[ωB97M-V/SMD//B3LYP-D4] first activated complex formed as H3PO4 splits the gallium–phosphorus bond of Ga(OH)2(H2O)-PH2 (a cluster mimicking GaP) in aqueous solution, 2 further explicit waters, etchant at 1 mol/L, a path on which the metal first binds the new group; at this point: Ga-O forms: Wiberg bond order (WBO) of the gallium–phosphorus bond to the leaving group = 0.99, intrinsic atomic orbital (IAO) charge on the Ga center = 1.08 e, IAO-derived partial atomic charge on the P being displaced = -0.17 e, Ga-O WBO (bond being formed) = 0.11